DFT results

compound, symmetry, system, method, remark, result
IGZO (InGaZnO₄), "P2/m, no. 10", "Oᵢ-Oᵢ, cation-ordered structure, total magnetic moment 1 μB for q = +1 and 0 μB for q = 0", DD-r2SCAN + one-dimensional multiphonon theory with HSE06 coupling, "one charge is never the lowest (negative U); the pair isn't bound at some charges; one vibration describes it poorly; the carrier changes its orbital on the way; other routes probably dominate; such values missed their lab check badly, and real capture can be far faster", "direct nonradiative multiphonon electron capture cross section at T = 300 K, initial charge state +1 7.8e-19 cm²"
hexagonal lanthanum oxide, -, "Cr_La, μ_tot(q = 0) = 3 μB, μ_tot(q = -1) = 4 μB", DD-r2SCAN, one vibration describes it poorly; the host also self-traps holes; such values missed their lab check, emission FWHM at 0 K for hole capture in charge state -1 0.35 eV